Simulation summary

Crystal & Space group & Theory & Net moment [μB per atom] \\
\hline
CoNi5 & Cmmm & rMS-RPBEl & 0.86 \\